crystal & symmetry & functional & result \\
\hline
tetragonal Cu4 Pd1 Si3 Sr2 & P$\bar{4}$m2 & r2SCAN & average volume of strontium atoms by Bader partitioning 17.2 Å3; average volume of palladium atoms by Bader partitioning 20.0 Å3; average volume of copper atoms by Bader partitioning 15.5 Å3; average volume of silicon atoms by Bader partitioning 19.5 Å3 \\
monoclinic Mg1 Na2 S4 Zr1 & P2/m & r2SCAN & average volume of sodium atoms by Bader partitioning 9.0 Å3; average volume of magnesium atoms by Bader partitioning 5.7 Å3; average volume of zirconium atoms by Bader partitioning 12.4 Å3; average volume of sulfur atoms by Bader partitioning 31.2 Å3 \\
PrRuSi2 & P21/m & r2SCAN & average volume of praseodymium atoms by Bader partitioning 20.1 Å3; average volume of ruthenium atoms by Bader partitioning 20.3 Å3; average volume of silicon atoms by Bader partitioning 17.2 Å3 \\
rhombohedral Al1 As1 Se1 Zn1 & R3m & r2SCAN & average volume of zinc atoms by Bader partitioning 15.2 Å3; average volume of aluminum atoms by Bader partitioning 7.1 Å3; average volume of arsenic atoms by Bader partitioning 36.7 Å3; average volume of selenium atoms by Bader partitioning 32.2 Å3 \\
Ti5VC6 & C2/m & r2SCAN & average volume of titanium atoms by Bader partitioning 7.7 Å3; average volume of vanadium atoms by Bader partitioning 7.8 Å3; average volume of carbon atoms by Bader partitioning 12.1 Å3 \\
tetragonal Cu4 Mn1 Zn15 & P4/mmm & r2SCAN & average volume of manganese atoms by Bader partitioning 12.7 Å3; average volume of copper atoms by Bader partitioning 13.3 Å3; average volume of zinc atoms by Bader partitioning 13.3 Å3 \\
tetragonal Al1 Hf2 Zr1 & P4/mmm & r2SCAN & average volume of hafnium atoms by Bader partitioning 20.4 Å3; average volume of zirconium atoms by Bader partitioning 18.6 Å3; average volume of aluminum atoms by Bader partitioning 22.4 Å3 \\
tetragonal Cu2 O4 Zn1 & I4$_1$/a & r2SCAN & average volume of copper atoms by Bader partitioning 8.0 Å3; average volume of zinc atoms by Bader partitioning 10.4 Å3; average volume of oxygen atoms by Bader partitioning 11.2 Å3 \\
orthorhombic Ca8 Mn6 O23 Ti2 & Pmm2 & r2SCAN+U & average volume of calcium atoms by Bader partitioning 11.8 Å3; average volume of manganese atoms by Bader partitioning 6.9 Å3; average volume of titanium atoms by Bader partitioning 7.0 Å3; average volume of oxygen atoms by Bader partitioning 12.3 Å3 \\
tetragonal Pb1 Pd2 Tm2 & P4/mbm & r2SCAN & average volume of thulium atoms by Bader partitioning 15.5 Å3; average volume of palladium atoms by Bader partitioning 23.4 Å3; average volume of lead atoms by Bader partitioning 29.3 Å3 \\
rhombohedral ordered Mg$_{0.75}$Hg$_{0.25}$ & R32 & r2SCAN & average volume of magnesium atoms by Bader partitioning 9.7 Å3; average volume of mercury atoms by Bader partitioning 57.3 Å3 \\
triclinic Li5 Mn1 Ni4 O10 & P$\bar{1}$ & r2SCAN+U & average volume of lithium atoms by Bader partitioning 2.9 Å3; average volume of nickel atoms by Bader partitioning 7.6 Å3; average volume of manganese atoms by Bader partitioning 6.6 Å3; average volume of oxygen atoms by Bader partitioning 11.8 Å3 \\
triclinic I2 Sc1 Se2 & P$\bar{1}$ & r2SCAN+rVV10 & average volume of scandium atoms by Bader partitioning 11.2 Å3; average volume of selenium atoms by Bader partitioning 30.8 Å3; average volume of iodine atoms by Bader partitioning 46.5 Å3 \\
ZnMnP2O7 & P-1 & r2SCAN+U & average volume of zinc atoms by Bader partitioning 9.1 Å3; average volume of manganese atoms by Bader partitioning 10.7 Å3; average volume of phosphorus atoms by Bader partitioning 2.7 Å3; average volume of oxygen atoms by Bader partitioning 13.8 Å3 \\
monoclinic B1 C9 F5 K1 N3 & P2$_1$/c & r2SCAN & average volume of potassium atoms by Bader partitioning 21.0 Å3; average volume of boron atoms by Bader partitioning 2.1 Å3; average volume of carbon atoms by Bader partitioning 9.8 Å3; average volume of nitrogen atoms by Bader partitioning 23.7 Å3; average volume of fluorine atoms by Bader partitioning 15.8 Å3 \\
MnPtCuGa & F-43m & r2SCAN & average volume of manganese atoms by Bader partitioning 10.6 Å3; average volume of platinum atoms by Bader partitioning 20.7 Å3; average volume of copper atoms by Bader partitioning 12.4 Å3; average volume of gallium atoms by Bader partitioning 12.3 Å3 \\